compound & symmetry & case & experiment & functional & calculated band-gap energy [eV] \\
\hline
ordered In0.25Al0.75P0.25As0.75 & Pm, No. 6 & -2.4% uniaxial strain along [001] & - & SCAN & 1.48 \\
NaZn2BO3F2 & R-3c & at 5 GPa & - & PBEsol+D3 & 3.02 \\
ordered GaSe0.5S0.5 & - & two-dimensional (2D) nanosheet, +4.5% biaxial strain in its plane & - & HSE06@PBE & 2.15 \\
ordered WS0.5Se1.5 & P3m1, No. 156 & - & - & DFT (PBEsol) & 0.76 \\
ordered Ga0.5Al0.5Sb & Cm, No. 8 & +0.8% uniaxial strain along [001] & - & DFT-LDA & 0.29 \\
B2CS & R3m & at 4.5 GPa & - & HSE06@PBE & 1.86 \\
TaNbSe5 & Pmn21 & - & - & HSE06@PBE & 1.56 \\
ordered Ba0.5Sr0.5HfO3 & P4/mmm, No. 123 & - & - & vdW-DF & 3.84 \\
Pb2ZrTiO6 & P4/mmm & at 3 GPa & - & DFT (PBEsol) & 1.63 \\
H2O & P42nm, No. 102 & +3.6% uniaxial strain along [001], other dimensions held & unstrained H2O (ice, P63/mmc): optical gap = 7.4 eV (ultraviolet absorption edge) & GW (G0W0@PBE) & 8.90 \\
Bi3V3N8 & Pm, No. 6 & - & - & hybrid DFT (HSE06) & 0.98 \\
BaAl2HfO6 & R32, No. 155 & - & - & PBE0@PBE & 5.64 \\
B2 GdCu & - & - & - & DFT (PBEsol) & 0.00 \\
TaWC2 & P3m1 & -1.2% uniaxial strain along [1-100] & - & DFT (PBE) & 0.00 \\
ordered Si2.5Ge0.5N4 & Pm, No. 6 & - & - & DFT (PBE) & 3.90 \\
PtPbSi & F-43m & - & - & DFT (r2SCAN) & 0.00 \\